Computed values

With HSE, we obtain for LiVWO6 (R3) a computed energy band gap of 3.81 eV. With r²SCAN, we obtain for Y2Mg4Cd2Te (I4/mmm) an average volume per atom of 24.2 Å³ per atom. With r²SCAN, we obtain for SrRhTl3 (I4mm) a computed energy band gap of 0.00 eV. With r²SCAN, we obtain for Cs2HBr3Cl2 (C2/m) a computed min. direct gap of 2.63 eV. Calculations on TaNbTc2 (Fm-3m) with r²SCAN yield a crystal density of 12.20 g/cm³, a decomposition energy (negative if stable) of 1 meV/atom, a cohesive energy of 7.23 eV per atom and a D(EF) of 0.28 per eV per atom. With r²SCAN, we obtain for TiFe (Pm-3m) a crystal density of 6.79 g/cm³, a decomposition energy (negative if stable) of -49 meV/atom, a cohesive energy of 4.90 eV per atom and a D(EF) of 0.19 per eV per atom. Experimentally, TiFe (Pm-3m) has a density of 6.5 g/cm³ (298 K, as-cast). With r²SCAN, we obtain for Li2AgIn (F-43m) an enthalpy of formation of -0.31 eV per atom. With r²SCAN, at 300 K with vibrations, we obtain for SrHF (strontium hydride fluoride) (P-62m) a phonon-corrected volume V at 300 K from the r2SCAN meta-GGA of 14.60 Å³ per atom. With r²SCAN+rVV10, we obtain for Cs4Zr3Se14 (C2/c) an enthalpy of formation of -1.22 eV per atom. Calculations on Sr3NbSb3O (Pnma) with r²SCAN+rVV10 yield a net magnetic moment μ of 0.00 μB/atom. Calculations on LiRh2P (Fm-3m) with PBEsol, Reuss's bound at 300 K yield a Reuss lower bound on the bulk modulus at T = 300 K from GGA-PBEsol of 203.3 GPa. With r²SCAN, we obtain for BaHg2Tl6 (P-31m) a net magnetic moment μ of 0.00 μB/atom. With r²SCAN+rVV10, we obtain for CdSiP2 (Pmc21) an average volume per atom of 21.1 Å³ per atom. Calculations on BaIBr (R3m) with at 0 K, r²SCAN+rVV10 yield a largest clamped electro-optic coefficient of 5.86 pm/V, a max. n³r^S of 33.6 pm/V and a best-direction ratio of clamped n³r to the dielectric constant along the field of 5.76 pm/V. With r²SCAN, we obtain for Sr2MgMoN4 (I-4) an average volume per atom of 15.9 Å³ per atom. Calculations on SrAl2As2 (R-3m) with r²SCAN yield an average volume per atom of 24.8 Å³ per atom.